Calculated properties

BEEF-vdW gives BaBi$_{2}$ in C2/m, #12 an energy relative to the P21/m structure of 65.56 meV/atom.